With DFT-PBEsol, we obtain for HfSi5C6 (P3m1, #156) a mh* (harmonic average over directions) of 0.806 m₀.
Calculations on SrPbSn2O6 (Pmm2, #25) with DFT-PBE (remark: doubtful) yield a mh* (harmonic average over directions) of 1.705 m₀.
Calculations on Li3Br2I (I4/mmm) with DFT-PBE yield a mh* (harmonic average over directions) of 0.723 m₀.
With DFT-r2SCAN, we obtain for ZrGeSi2O8 (P3m1, #156) a mh* (harmonic average over directions) of 2.037 m₀.
With DFT-r2SCAN, we obtain for Zn2SnO4 (Pbam, #55) ((001)-plane biaxial strain: +1%, cell clamped out of plane) (remark: doubtful) a mh* (harmonic average over directions) of 2.382 m₀.
With DFT-r2SCAN, we obtain for Pb2ZrTiO6 (P4/mmm, #123) (9 GPa) a mh* (harmonic average over directions) of 0.444 m₀.
Calculations on MoSSe (P-6m2) (+2% biaxial strain in the (0001) plane) with vdW-DF-C09 yield a mh* (harmonic average over directions) of 0.715 m₀, a strain energy per atom of 11.19 meV/atom and an average of the two in-plane principal stresses (tension taken as positive) of 4.642 GPa.
With DFT (LDA), we obtain for ScGe2SbTe5 (P3m1, #156) (+0.5% strain applied along the [11-20] axis) a mh* (harmonic average over directions) of 0.116 m₀.
Calculations on Ba2ZrTiO6 (P4/mmm, #123) (biaxially strained by +2% in the (001) plane) with PW91 (remark: doubtful) yield a mh* (harmonic average over directions) of 1.308 m₀.
Calculations on Ga2Al2P3As (Pm, #6) (biaxially strained by +1.2% in the (100) plane) with rSCAN yield a mh* (harmonic average over directions) of 0.237 m₀, a strain energy per atom of 3.599 meV/atom and an average of the two in-plane principal stresses (tension taken as positive) of 2.298 GPa.
With DFT-PBEsol, we obtain for KRbInLiCl6 (F-43m, #216) (remark: doubtful) a mh* (harmonic average over directions) of 1.302 m₀.
Calculations on In3AlP4 (R3m) with DFT-PBEsol yield a mh* (harmonic average over directions) of 0.184 m₀.
With DFT-r2SCAN, we obtain for Ga5P2As2Sb (Imm2) a mh* (harmonic average over directions) of 0.150 m₀.
Calculations on MgIn2GeO6 (P-6m2, #187) with DFT-r2SCAN (remark: doubtful) yield a mh* (harmonic average over directions) of 7.844 m₀.
With WC, we obtain for ordered Hf0.5Zr0.5S2 (P-4m2, #115) a mh* (harmonic average over directions) of 0.371 m₀.
With DFT-r2SCAN, we obtain for Sc2GeHfO7 (Cm, #8) a mh* (harmonic average over directions) of 3.230 m₀.
With DFT-PBE, we obtain for YLuSi2O7 (C2, #5) (+2% strain applied along the [001] axis) a mh* (harmonic average over directions) of 2.886 m₀, a strain energy per atom of 2.059 meV/atom and a σ (uniaxial, tension positive) of 2.565 GPa.
With DFT-PBE, we obtain for MgZnSe2 (P3m1) a mh* (harmonic average over directions) of 0.394 m₀.
With PBE+D3(BJ), we obtain for CdHgBeTe3 (P3m1, #156) (+1.5% strain applied along the [1-100] axis) a mh* (harmonic average over directions) of 0.131 m₀, a strain energy per atom of 0.823 meV/atom and a σ (uniaxial, tension positive) of 0.612 GPa.
Calculations on anatase TiO2 (I4_1/amd, #141) (biaxially strained by +1.5% in the (100) plane) with DFT-r2SCAN yield a mh* (harmonic average over directions) of 1.506 m₀, a strain energy per atom of 4.591 meV/atom and an average of the two in-plane principal stresses (tension taken as positive) of 4.139 GPa. Experimentally, unstrained TiO2 (anatase, I41/amd) has a hole mass of 0.8 m_e.
With DFT-PBEsol, we obtain for a sheet of Sb2Se3 (+4% uniaxial strain along a shortest lattice vector) a mh* (harmonic average over directions) of 0.891 m₀, a strain energy per atom of 8.485 meV/atom and a uniaxial stress as force per unit width (positive for tension) of 1.721 N/m.
With MS2, we obtain for AgAuS (Cmcm, #63) (remark: doubtful: it relaxed to a cell whose proportions differ from the given one's by over 8%) a mh* (harmonic average over directions) of 0.187 m₀.
With GLLB-SC, we obtain for type-VIII clathrate Si (1 GPa) a mh* (harmonic average over directions) of 0.431 m₀. As measured, Si (phase not stated) at ambient pressure has a hole mass of 0.16 m_e (lowest hole mass).
Calculations on MgTiO3 (R3m, #160) with DFT-PBE yield a mh* (harmonic average over directions) of 1.526 m₀.
With DFT-r2SCAN, we obtain for Ga2Al2PAs3 (Cm, #8) (under uniaxial strain of +2% in the [100] direction, other dimensions fixed) a mh* (harmonic average over directions) of 0.211 m₀, a strain energy per atom of 4.147 meV/atom and a σ (uniaxial, tension positive) of 3.068 GPa.
With PBE+D3(BJ), we obtain for Ga2AlP2As (Imm2, #44) a mh* (harmonic average over directions) of 0.224 m₀.
Calculations on monoclinic AlNbO4 with DFT-r2SCAN (remark: doubtful) yield a mh* (harmonic average over directions) of 3.073 m₀.
With DFT (LDA), we obtain for HfZrGeSiO8 (I-4) (+1.6% biaxial strain in the (001) plane) (remark: doubtful) a mh* (harmonic average over directions) of 1.541 m₀.
Calculations on TiRuO3 (R3c, #161) (2.5 GPa) with GLLB-SC yield a mh* (harmonic average over directions) of 1.313 m₀.
Calculations on Sr2BiNbO6 (I4/m) with DFT-PBE yield a mh* (harmonic average over directions) of 0.449 m₀.
With DFT-PBE, we obtain for MgCd2HgSe4 (Pmm2, #25) (remark: doubtful) a mh* (harmonic average over directions) of 0.170 m₀.
Calculations on ordered Ge0.125Si0.875C (P3m1, #156) with GLLB-SC yield a mh* (harmonic average over directions) of 0.712 m₀.